Simulation summary

When CuPtCa2 (space group Amm2) is calculated with r²SCAN, the principal EFG component Vzz at the Cu site is -4.28 ×10²¹ V/m², the quadrupole asymmetry parameter for copper is 0.88, the magnitude of e²qQ/h at the Cu site is 22.7 MHz and the highest pure quadrupole resonance frequency of copper is 12.8 MHz.